Crystal, Symmetry, System, Theory, Remark, Result
alpha-silver gallium oxide, R-3m, +2% strain applied along the [11-20] axis, r2SCAN, -, E_strained − E_unstrained 3.062 meV per atom; axial stress under uniaxial loading (tensile positive) 4.016 GPa
orthorhombic ordered In0.25Ga0.75Sb0.75As0.25, Pmm2, -0.75% strain applied along the [100] axis, MACE-MPA-0 (machine-learned potential), -, E_strained − E_unstrained 0.306 meV per atom; axial stress under uniaxial loading (tensile positive) -0.447 GPa
monoclinic Sn3S2Se4, Cm, +1% biaxial strain parallel to (001), rVV10, -, E_strained − E_unstrained 1.033 meV per atom; average of the two in-plane principal stresses (tension taken as positive) 0.627 GPa
monoclinic rubidium silver gold sulfide RbAg2AuS2, C2/m, +1.6% biaxial strain parallel to (010), PBEsol, -, E_strained − E_unstrained 0.956 meV per atom; average of the two in-plane principal stresses (tension taken as positive) 0.344 GPa
Ag3As11, Cm, -2% biaxial strain in the (001) plane, MACE-MPA-0 (machine-learned potential), -, E_strained − E_unstrained 3.432 meV per atom
hexagonal WSi2, P6222, +1% uniaxial strain along [1-100], PBEsol, -, E_strained − E_unstrained 1.599 meV per atom; axial stress under uniaxial loading (tensile positive) 3.795 GPa
ScGaAl2N4, Cm, -3% uniaxial strain along [001], PBEsol, -, E_strained − E_unstrained 6.878 meV per atom; axial stress under uniaxial loading (tensile positive) -6.077 GPa
InGa2Al3As4Sb2, Cm, -3% uniaxial strain along [100], r2SCAN, -, E_strained − E_unstrained 7.114 meV per atom; axial stress under uniaxial loading (tensile positive) -2.924 GPa
orthorhombic TiSi3C4, Pmm2, +0.5% biaxial strain parallel to (001), r2SCAN, -, E_strained − E_unstrained 0.604 meV per atom; average of the two in-plane principal stresses (tension taken as positive) 1.747 GPa
Cs2AuAs, Cmcm, "+1.5% biaxial strain in the (001) plane, other dimensions held", PET-MAD-S 1.6 (machine-learned potential), -, E_strained − E_unstrained 2.311 meV per atom; average of the two in-plane principal stresses (tension taken as positive) 0.629 GPa
monoclinic InCl2Br, C2/m, +1.5% [010]/[001] shear strain, PET-OMat-S+D3(BJ) (machine-learned potential), -, E_strained − E_unstrained 0.156 meV per atom; shear stress 0.114 GPa
2H-SnS2, P-3m1, -4.5% biaxial strain in the (0001) plane, rev-vdW-DF2, -, E_strained − E_unstrained 47.14 meV per atom; average of the two in-plane principal stresses (tension taken as positive) -7.766 GPa
LiBiS2, R-3m, -1.5% biaxial strain in the (0001) plane, r²SCAN+D4, -, E_strained − E_unstrained 3.553 meV per atom; average of the two in-plane principal stresses (tension taken as positive) -1.819 GPa
wurtzite gallium phosphide, P63mc, +0.5% biaxial strain parallel to (11-20), PET-OMAD-S (machine-learned potential), -, E_strained − E_unstrained 0.545 meV per atom; average of the two in-plane principal stresses (tension taken as positive) 0.832 GPa
trigonal barium hafnium zirconium oxide Ba3HfZr2O9, P-3m1, +1.12% [0001]/[11-20] shear strain, r2SCAN, -, E_strained − E_unstrained 0.642 meV per atom; shear stress 1.243 GPa
cubic molybdenum tin oxide MoSnO4, P213, -1.5% biaxial strain parallel to (001), PBEsol, -, E_strained − E_unstrained 1.181 meV per atom; average of the two in-plane principal stresses (tension taken as positive) -0.841 GPa
trigonal Ga4N3As, P3m1, +1.5% strain applied along the [1-100] axis, PET-MAD-S 1.6 (machine-learned potential), -, E_strained − E_unstrained 1.441 meV per atom; axial stress under uniaxial loading (tensile positive) 2.251 GPa
Sr4ZnCdBi4, Cm, +3.6% biaxial strain in the (001) plane, r²SCAN+rVV10, -, E_strained − E_unstrained 16.48 meV per atom; average of the two in-plane principal stresses (tension taken as positive) 2.193 GPa
CsBi2F7, Cmmm, "+1.5% uniaxial strain along [001], other dimensions held", SOGGA, -, E_strained − E_unstrained 1.341 meV per atom; axial stress under uniaxial loading (tensile positive) 2.059 GPa
tetragonal intermetallic Pd3Au, I4/mmm, -2.25% biaxial strain parallel to (100), PET-OMat-S (machine-learned potential), -, E_strained − E_unstrained 5.037 meV per atom; average of the two in-plane principal stresses (tension taken as positive) -2.350 GPa
Ga4Sb3P, P-43m, -1.5% uniaxial strain along [111], CHGNet 0.3.0 (machine-learned potential), -, E_strained − E_unstrained 0.638 meV per atom; axial stress under uniaxial loading (tensile positive) -0.492 GPa
2H-silicon carbide, P63mc, +6.75% [11-20]/[1-100] shear strain, PBEsol, -, E_strained − E_unstrained 28.83 meV per atom; shear stress 13.21 GPa
monoclinic SnCdCu2SeTe3, Cm, -3% strain applied along the [010] axis, MACE-MPA-0 (machine-learned potential), -, E_strained − E_unstrained 4.194 meV per atom; axial stress under uniaxial loading (tensile positive) -1.491 GPa
MgZn3Se3Te, P3m1, -1% biaxial strain in the (11-20) plane, PBEsol, -, E_strained − E_unstrained 1.449 meV per atom; average of the two in-plane principal stresses (tension taken as positive) -0.936 GPa
Rb2AuCuSe2, C2/m, +2% uniaxial strain along [100], PBEsol, -, E_strained − E_unstrained 1.091 meV per atom; axial stress under uniaxial loading (tensile positive) 0.513 GPa
HfZr2C3, P3m1, +1.6% biaxial strain in the (0001) plane, SevenNet-l3i5 (machine-learned potential), -, E_strained − E_unstrained 5.353 meV per atom; average of the two in-plane principal stresses (tension taken as positive) 3.215 GPa
BaMgBiF, P4/nmm, +1% biaxial strain in the (001) plane, r2SCAN, -, E_strained − E_unstrained 1.109 meV per atom; average of the two in-plane principal stresses (tension taken as positive) 0.652 GPa
cubic zirconium nitride, -, +4.5% [001]/[110] shear strain, PBEsol, doubtful, E_strained − E_unstrained 7.970 meV per atom
Al2PSb, Pmc21, +1.2% uniaxial strain along [001], MACE-MPA-0 (machine-learned potential), -, E_strained − E_unstrained 1.353 meV per atom; axial stress under uniaxial loading (tensile positive) 1.453 GPa
tetragonal barium hafnium oxide Ba4Hf3O10, I4/mmm, +2.25% [100]/[001] shear strain, r²SCAN+D3(BJ)-ATM+SOC, -, E_strained − E_unstrained 1.551 meV per atom; shear stress 1.437 GPa
monoclinic ZnSr2O2Br2, C2/m, "(100)-plane biaxial strain: +1%, cell clamped out of plane", PBEsol, -, E_strained − E_unstrained 1.235 meV per atom; average of the two in-plane principal stresses (tension taken as positive) 0.905 GPa
trigonal ordered Ga0.5Al0.5Sb, P3m1, +2% axial strain along [0001] at fixed cross-section, r2SCAN, -, E_strained − E_unstrained 4.153 meV per atom; axial stress under uniaxial loading (tensile positive) 2.296 GPa